Calculated properties

r2SCAN meta-GGA run on ZrGe2O6 (space group P-31m) finished: mass per unit volume = 5.87 g/cm³, decomposition energy ΔEd (compound minus competing phases) = 35 meV atom⁻¹, E_coh = 5.83 eV/atom
r²SCAN+rVV10 run on PbGeS2 (space group Pmc21) finished: mass per unit volume = 6.17 g/cm³, decomposition energy ΔEd (compound minus competing phases) = 37 meV atom⁻¹, E_coh = 3.81 eV/atom
r²SCAN+rVV10 run on La2Cl3 (space group I4/mmm) finished: mass per unit volume = 5.23 g/cm³, E_coh = 4.67 eV/atom, electronic density of states at the Fermi level N(EF) = 0.335 per eV per atom
r²SCAN+rVV10 run on K2NiTe2 (space group Immm) finished: mass per unit volume = 4.27 g/cm³, decomposition energy ΔEd (compound minus competing phases) = 36 meV atom⁻¹, E_coh = 3.14 eV/atom
r²SCAN+rVV10 run on Rb4Hg3Sn3F18 (space group P-3) finished: mass per unit volume = 5.58 g/cm³, E_coh = 3.75 eV/atom
DFT (PBEsol) run on NaTiO(AsO4) (space group Cc) finished: mass per unit volume = 3.88 g/cm³
r²SCAN+rVV10 run on Sr6N3HI2 (space group P-3m1) finished: mass per unit volume = 4.71 g/cm³, decomposition energy ΔEd (compound minus competing phases) = 9 meV atom⁻¹, E_coh = 3.77 eV/atom
r2SCAN meta-GGA run on TiCuSiAs (space group P4/nmm) finished: mass per unit volume = 6.11 g/cm³, decomposition energy ΔEd (compound minus competing phases) = 47 meV atom⁻¹, E_coh = 4.54 eV/atom, electronic density of states at the Fermi level N(EF) = 0.24 per eV per atom
r²SCAN+rVV10 run on LiLaBiSb (space group I4/mmm) finished: mass per unit volume = 7.22 g/cm³, decomposition energy ΔEd (compound minus competing phases) = 9 meV atom⁻¹, E_coh = 3.80 eV/atom, electronic density of states at the Fermi level N(EF) = 0.17 per eV per atom
r²SCAN+rVV10 run on tarapacaite (dipotassium chromate) finished: mass per unit volume = 2.88 g/cm³, decomposition energy ΔEd (compound minus competing phases) = -169 meV atom⁻¹, E_coh = 4.61 eV/atom [experimental value: density = 2.732 g/cm³ (orthorhombic, 291 K)]
DFT (PBEsol) run on Zr3CdC (space group Pm-3m) finished: mass per unit volume = 7.14 g/cm³, electronic density of states at the Fermi level N(EF) = 0.51 per eV per atom
r²SCAN+rVV10 run on Rh3Te4 (space group C2/m) finished: mass per unit volume = 8.89 g/cm³, decomposition energy ΔEd (compound minus competing phases) = 2 meV atom⁻¹, E_coh = 4.36 eV/atom, electronic density of states at the Fermi level N(EF) = 0.41 per eV per atom
r2SCAN meta-GGA run on Cu2SiS3 (space group Imm2) finished: mass per unit volume = 3.99 g/cm³, decomposition energy ΔEd (compound minus competing phases) = 17 meV atom⁻¹, E_coh = 4.09 eV/atom [experimental value: Cu2SiS3 (tetragonal): density = 3.63 g/cm³ (300 K, low-temperature allotrope)]
r²SCAN+rVV10 run on stannite Ag2CdGeSe4 finished: mass per unit volume = 5.72 g/cm³, E_coh = 3.15 eV/atom
rev-vdW-DF2 run on SrPbSnI6 (space group R3m) finished: mass per unit volume = 5.10 g/cm³, decomposition energy ΔEd (compound minus competing phases) = 41 meV atom⁻¹
r2SCAN meta-GGA run on K3Y(BO3)2 (space group P-3m1) finished: mass per unit volume = 2.99 g/cm³, decomposition energy ΔEd (compound minus competing phases) = 6 meV atom⁻¹, E_coh = 5.70 eV/atom
r2SCAN meta-GGA run on LiV2TcO9 (space group P4/n) finished: mass per unit volume = 3.20 g/cm³, decomposition energy ΔEd (compound minus competing phases) = 36 meV atom⁻¹, E_coh = 5.41 eV/atom
r2SCAN meta-GGA run on Ba7B16O31 (space group C2) finished: mass per unit volume = 3.63 g/cm³, E_coh = 6.58 eV/atom
r2SCAN meta-GGA run on Zn2NI (space group Pnma) finished: mass per unit volume = 5.69 g/cm³, decomposition energy ΔEd (compound minus competing phases) = -57 meV atom⁻¹, E_coh = 2.59 eV/atom
r2SCAN meta-GGA run on Li2IrSn (space group F-43m) finished: mass per unit volume = 8.89 g/cm³, decomposition energy ΔEd (compound minus competing phases) = -24 meV atom⁻¹, E_coh = 3.81 eV/atom, electronic density of states at the Fermi level N(EF) = 0.37 per eV per atom
r²SCAN+rVV10 run on MgBiSb2 (space group P4/mmm) finished: mass per unit volume = 7.01 g/cm³, decomposition energy ΔEd (compound minus competing phases) = 170 meV atom⁻¹, E_coh = 2.53 eV/atom, electronic density of states at the Fermi level N(EF) = 0.39 per eV per atom
r2SCAN meta-GGA run on La2CuTaN4 (space group P4/mmm) finished: mass per unit volume = 7.55 g/cm³, decomposition energy ΔEd (compound minus competing phases) = 100 meV atom⁻¹, E_coh = 6.08 eV/atom
r²SCAN+rVV10 run on paraelectric SbSI (space group Pnma) finished: mass per unit volume = 5.17 g/cm³, decomposition energy ΔEd (compound minus competing phases) = -39 meV atom⁻¹, E_coh = 2.82 eV/atom [experimental value: density = 5.33 g/cm³ (308 K, X-ray)]
DFT (PBE) run on HfBe4Zn (space group P-6m2) finished: mass per unit volume = 6.86 g/cm³, decomposition energy ΔEd (compound minus competing phases) = 89 meV atom⁻¹, E_coh = 3.87 eV/atom, electronic density of states at the Fermi level N(EF) = 0.28 per eV per atom